Calculated properties

According to ωB97X-D3(BJ), gaseous Al(CH3)2(OH) has a dipole moment of 1.36 D.
According to r2SCAN, an O vacancy holding one H (charge +1) in amorphous In-Ga-Zn-O (In:Ga:Zn = 4:2:3) (remark: not checked against measurements; a learned potential made the glass; without the cell's charged background, about 0.2 eV higher per unit of positive charge; with the core hole its sign may differ; some sites include a lasting rearrangement of the glass) has an initial-state O 1s ⟨EB(with defect) − EB(without defect)⟩ over the same O atoms within 4 Å of the defect (average of 18 sites) of 0.13 eV, an initial-state O 1s binding energy shift (averaged over O atoms within 4 Å of the defect, relative to the same atoms in the defect-free structure, minimum of 18 sites) of -0.11 eV and a maximum over 18 defect sites of the mean initial-state O 1s core-level binding-energy shift of O atoms within 4 Å of the defect, relative to the same atoms without the defect of 0.22 eV.